Calculated properties

According to r2SCAN meta-GGA, a film with its surfaces parallel to the (111) planes of Rh (around 11 angstroms thick, outermost rhodium swapped out for platinum) has a work function of 5.52 eV. According to DFT-LDA, the (110) surface plane of B3 AlP (slab thickness = 11.6 Å) has an ionization energy of 5.89 eV. According to DFT (PBE), the (110) surface plane of thortveitite-type Lu2Si2O7 (slab thickness = 5.3 Å) has an electron affinity of 2.79 eV. According to DFT (PBEsol), the (100) surface plane of Cl1 Fe1 O3 Sr2 [P4/nmm, no. 129] (slab thickness = 3.9 Å) (remark: not the ground state) has a calculated band gap of 0.60 eV. According to DFT (PBEsol), Ge1 N2 O1 Si1 [Cm, no. 8] has a calculated band gap of 3.73 eV. According to DFT (PBEsol), tetragonal BaNi2As2 [I4/mmm] has a formation energy of -0.68 eV per atom. At the PBE0@PBE level, the (010) surface plane of Al1 As5 Ga1 In3 [Cm, no. 8] (slab thickness = 8.4 Å) shows a calculated band gap of 2.25 eV. According to MACE-MPA-0+D3(BJ) (machine-learned potential), a neutral lanthanum vacancy (VLa) (site 2 of 3) in La4 O4 Se3 [Amm2, no. 38] (relative to the pure elements, supercell of 33 atoms) has a formation energy of 9.14 eV. At the DFT (PBE) level, a film with its surfaces parallel to the (10-10) planes of Mo1 P1 (around 14 angstroms thick, outermost phosphorus swapped out for carbon) shows a mean distance to the nearest neighbour of 2.360 Å, a height between the outermost atoms of 11.84 Å and a distance from a replaced site to the nearest atom of the rest of the film of 2.172 Å. At the DFT (PBEsol) level, Bi1 Hf2 K1 O6 [Amm2, no. 38] shows a volume of 13.9 Å³ per atom. According to r2SCAN meta-GGA, Ba1 Pb3 [R-3m, no. 166] has a density of states within about 0.4 eV of the Fermi level of 0.453 states/eV per atom. At the DFT (PBE) level, a neutral sulfur vacancy (VS) (site 4 of 6) in Cd1 S3 Zn2 [P3m1, no. 156] (36-atom supercell) shows a mean outward shift of the defect site's first shell of neighbours of -0.296 Å and a largest shift of a host atom of 0.507 Å.